DFT results

compound  symmetry  method  volume [Å³ per atom]
NiFeO2(OH)2  Cc  r2SCAN+U  7.9